Computed values

1. bare tungsten(110), reaction [C2H5O]* + HfCp2Me2 → Me* + [C2H5O]Hf(C5H5)2Me (HfCp2Me2 = bis(cyclopentadienyl)dimethylhafnium) at a full inhibitor layer of ethanol (bound by EtOH → C2H5O* + ½ H2; 6.7 per nm²), less one molecule per cell,, slab cell with a surface area of 1.48 nm²: r2SCAN+rVV10 (remark: an inhibitor lifts off the surface, over an unknown barrier; includes a rearrangement of the surface; the reference layer relaxed to a lower form) qB(reacting W, TS) from Bader charge analysis 0.03 e, qB(reacting O, TS) from Bader charge analysis -1.25 e, qB(reacting Hf, TS) from Bader charge analysis 2.28 e, qB(reacting C, TS) from Bader charge analysis -0.38 e
2. amorphous WO3 with 4.1 OH per nm² (a model of tungsten's native oxide), reaction MoCl5 → MoCl4* + Cl* at a full inhibitor layer of bis(dimethylamino)dimethylsilane (bound by SiMe2(NMe2)2 + 2 H* → SiC4H13N* + C2H7N; 2.0 per nm²), less one molecule per cell,, 1.46 nm² cell: r2SCAN+rVV10 (remark: an unconfirmed saddle; one patch of a glass that a learned potential made) qB(reacting W, TS) from Bader charge analysis 3.01 e, qB(reacting O, TS) from Bader charge analysis -1.07 e, qB(reacting Mo, TS) from Bader charge analysis 2.22 e, qB(reacting Cl, TS) from Bader charge analysis -0.56 e
3. low-cristobalite SiO2(101) with 4.9 single silanol groups per square nanometre, reaction O-WF5* + AlEt3 → O-WEtF4* + AlEt2F (ligand swap with a co-reactant; following O-H* + WF6 → O-WF5* + HF; the grafted W is bonded to one O of the surface), lateral cell area of 1.63 nm²: r2SCAN+rVV10 (remark: the saddle covers only part of the step) net charge of the reacting W atom from Bader analysis of the transition state 3.29 e, net charge of the reacting F atom from Bader analysis of the transition state -0.68 e, net charge of the reacting Al atom from Bader analysis of the transition state 2.37 e, net charge of the reacting C atom from Bader analysis of the transition state -0.65 e
4. bare WC(0001), ending in W, reaction Ru(EtCp)2 → C14H17Ru* + H* (by C-H scission; Ru(EtCp)2 = bis(ethylcyclopentadienyl)ruthenium) at a full inhibitor layer of aniline (bound by aniline → C6H6N* + ½ H2; 3.4 per nm²), less one molecule per cell,, slab cell with a surface area of 0.88 nm²: r2SCAN+rVV10 qB(reacting W, TS) from Bader charge analysis 1.01 e, qB(reacting C, TS) from Bader charge analysis -0.44 e, qB(reacting H, TS) from Bader charge analysis -0.16 e